{"compound": "ordered TiSi₀.₅Ge₁.₅", "space_group": "C2", "system": "under uniaxial strain of -1% in the [001] direction", "method": "SCAN", "density of electronic states g(E) within roughly 0.2 eV on either side of the Fermi level [states/eV per atom]": 0.336}
{"compound": "ordered Hf₀.₅Ti₀.₅N", "space_group": "C2/m", "method": "r²SCAN", "density of electronic states g(E) within roughly 0.2 eV on either side of the Fermi level [states/eV per atom]": 0.386}
{"compound": "ordered Hf₀.₅Ti₀.₅C", "space_group": "C2/m", "method": "r²SCAN", "density of electronic states g(E) within roughly 0.2 eV on either side of the Fermi level [states/eV per atom]": 0.126}
{"compound": "BaSi₂ (barium disilicide)", "space_group": "P6/mmm", "system": "under uniaxial strain of +1% in the [1-100] direction", "method": "PBEsol", "density of electronic states g(E) within roughly 0.2 eV on either side of the Fermi level [states/eV per atom]": 0.573, "energy difference ΔE with respect to the unstrained lattice [meV atom⁻¹]": 0.271, "uniaxial stress (tension positive) [GPa]": 0.238}
{"compound": "MnNb₂Si₆", "space_group": "C222", "system": "+3% (001) biaxial strain", "method": "r²SCAN", "density of electronic states g(E) within roughly 0.2 eV on either side of the Fermi level [states/eV per atom]": 0.371, "spin polarization near the Fermi level [%]": 0.79, "largest atomic spin magnetic moment [Bohr magnetons]": 2.536}
{"compound": "Ta3Al5", "space_group": "Pmmm", "system": "-1% biaxial strain in the (001) plane", "method": "LAK", "density of electronic states g(E) within roughly 0.2 eV on either side of the Fermi level [states/eV per atom]": 0.412}
{"compound": "Pt", "space_group": "Fm-3m", "method": "LDA", "density of electronic states g(E) within roughly 0.2 eV on either side of the Fermi level [states/eV per atom]": 1.741, "⟨vF⟩ [10⁵ m/s]": 4.476}
{"compound": "Ge₂Sn₅C", "space_group": "Pm", "method": "PBE", "density of electronic states g(E) within roughly 0.2 eV on either side of the Fermi level [states/eV per atom]": 0.244}
{"compound": "PtPb4", "space_group": "P4/nbm", "method": "PBEsol", "density of electronic states g(E) within roughly 0.2 eV on either side of the Fermi level [states/eV per atom]": 0.504}
{"compound": "HfYC₄", "space_group": "Pmmm", "system": "-0.5% (001) biaxial strain", "method": "revPBE", "density of electronic states g(E) within roughly 0.2 eV on either side of the Fermi level [states/eV per atom]": 0.203}
{"compound": "HfTiCN", "space_group": "P4/mmm", "system": "-1% (001) biaxial strain", "method": "PBE", "density of electronic states g(E) within roughly 0.2 eV on either side of the Fermi level [states/eV per atom]": 0.275, "⟨vF⟩ [10⁵ m/s]": 7.019, "energy difference ΔE with respect to the unstrained lattice [meV atom⁻¹]": 4.557, "mean in-plane stress σ∥ (positive = tensile) [GPa]": -6.884}
{"compound": "SnCd₃HgPd₃", "space_group": "Pm", "system": "-2% (100) biaxial strain", "method": "PBE", "density of electronic states g(E) within roughly 0.2 eV on either side of the Fermi level [states/eV per atom]": 0.335, "mean in-plane stress σ∥ (positive = tensile) [GPa]": -2.611}
{"compound": "PbGaIr₂", "space_group": "P-6m2", "system": "in the Ir₂GaSb lattice", "method": "r²SCAN", "density of electronic states g(E) within roughly 0.2 eV on either side of the Fermi level [states/eV per atom]": 0.472, "⟨vF⟩ [10⁵ m/s]": 4.183}
{"compound": "Mn (manganese)", "space_group": "Fm-3m", "method": "PBEsol", "density of electronic states g(E) within roughly 0.2 eV on either side of the Fermi level [states/eV per atom]": 1.442, "⟨vF⟩ [10⁵ m/s]": 4.149, "Voigt–Reuss–Hill shear modulus [GPa]": 138.1, "VRH-averaged elastic modulus E [GPa]": 360.7, "single-crystal elastic constant C11 [GPa]": 424.9, "single-crystal elastic constant C12 [GPa]": 253.4, "experiment": "Mn (I-43m): shear modulus 80 GPa; Mn (α, complex cubic, I-43m): Young's modulus 200 GPa"}
{"compound": "NiPt₃GeSi₃", "space_group": "Pm", "system": "P = 16 GPa", "method": "r²SCAN", "density of electronic states g(E) within roughly 0.2 eV on either side of the Fermi level [states/eV per atom]": 0.234}
{"compound": "NiPdFeMn", "space_group": "P4mm", "system": "+2.25% shear deformation between [100] and [001]", "method": "PBEsol", "density of electronic states g(E) within roughly 0.2 eV on either side of the Fermi level [states/eV per atom]": 0.730, "⟨vF⟩ [10⁵ m/s]": 3.433, "spin polarization near the Fermi level [%]": -50.24, "largest atomic spin magnetic moment [Bohr magnetons]": 3.452, "energy difference ΔE with respect to the unstrained lattice [meV atom⁻¹]": 2.129, "τ_shear [GPa]": 2.428}
{"compound": "SnMn₂Re", "space_group": "Fm-3m", "method": "PBE", "remark": "doubtful", "density of electronic states g(E) within roughly 0.2 eV on either side of the Fermi level [states/eV per atom]": 0.854, "⟨vF⟩ [10⁵ m/s]": 2.351}
{"compound": "BiInAg", "space_group": "Imm2", "system": "under uniaxial strain of +1% in the [010] direction", "method": "WC", "density of electronic states g(E) within roughly 0.2 eV on either side of the Fermi level [states/eV per atom]": 0.427, "⟨vF⟩ [10⁵ m/s]": 9.294}
{"compound": "PtPd2NiSi4", "space_group": "Pm", "system": "at 1.5 GPa", "method": "PBEsol", "density of electronic states g(E) within roughly 0.2 eV on either side of the Fermi level [states/eV per atom]": 0.261}
{"compound": "Mg₃Sb", "space_group": "Pm-3m", "method": "PBEsol", "density of electronic states g(E) within roughly 0.2 eV on either side of the Fermi level [states/eV per atom]": 0.396, "Voigt–Reuss–Hill shear modulus [GPa]": 18.12, "VRH-averaged elastic modulus E [GPa]": 47.93, "single-crystal elastic constant C11 [GPa]": 63.18, "single-crystal elastic constant C12 [GPa]": 35.79, "single-crystal elastic constant C44 [GPa]": 21.86}
{"compound": "Sn₂AuPd", "space_group": "P-3m1", "system": "under uniaxial strain of -0.75% in the [0001] direction", "method": "WC", "density of electronic states g(E) within roughly 0.2 eV on either side of the Fermi level [states/eV per atom]": 0.399, "⟨vF⟩ [10⁵ m/s]": 8.680}
{"compound": "Al₂EuSi₂", "space_group": "P-3m1", "system": "in the CaAl₂Si₂ lattice", "method": "PBE", "remark": "doubtful", "density of electronic states g(E) within roughly 0.2 eV on either side of the Fermi level [states/eV per atom]": 0.584, "spin polarization near the Fermi level [%]": 74.99}
{"compound": "Fe₂LuO₄", "space_group": "R-3m", "system": "non-spin-polarized", "method": "optB88-vdW", "density of electronic states g(E) within roughly 0.2 eV on either side of the Fermi level [states/eV per atom]": 0.899}
{"compound": "CeB₃C₃", "space_group": "R3m", "method": "r²SCAN", "remark": "doubtful", "density of electronic states g(E) within roughly 0.2 eV on either side of the Fermi level [states/eV per atom]": 0.268, "spin polarization near the Fermi level [%]": 39.73, "largest atomic spin magnetic moment [Bohr magnetons]": 0.630}